Computed values

With r2SCAN, we obtain for MgCdZn2Te4 (Cm) (+1.5% (001) biaxial strain) a length of lattice vector a of 14.99 angstrom, a b-axis length of 4.510 angstrom, a c of 7.672 angstrom, a crystal density of 5.069 g/cm3, an avg. NN distance rNN of 2.704 angstrom and a min. Zn–1NN distance of 2.650 angstrom.
Calculations on TaNbN2 (Pm) (-1% (001) biaxial strain) with PBE yield a length of lattice vector a of 5.853 angstrom, a b-axis length of 2.862 angstrom, a c of 7.863 angstrom, a crystal density of 11.62 g/cm3, an avg. NN distance rNN of 2.216 angstrom and a min. Ta–1NN distance of 2.205 angstrom.
Calculations on YReOs2Si2 (Cmmm) (at 1.5 GPa) with PBE yield a length of lattice vector a of 5.557 angstrom, a b-axis length of 9.231 angstrom, a c of 3.836 angstrom, a crystal density of 12.01 g/cm3, an avg. NN distance rNN of 2.568 angstrom and a min. Os–1NN distance of 2.473 angstrom.
With PBEsol, we obtain for MnO (R-3m) (-1% (0001) biaxial strain) a length of lattice vector a of 3.114 angstrom, a c of 7.370 angstrom, a crystal density of 5.709 g/cm3, an avg. NN distance rNN of 2.178 angstrom, a min. O–1NN distance of 2.178 angstrom and a first-shell O bond distance (max.) of 2.178 angstrom. Experiment gives unstrained MnO (NaCl type, rhombohedrally distorted, R-3m) a = 4.45 Å. Experiment gives unstrained MnO (manganosite, Fm-3m) a density of 5.364 g/cm³ (printed as specific gravity).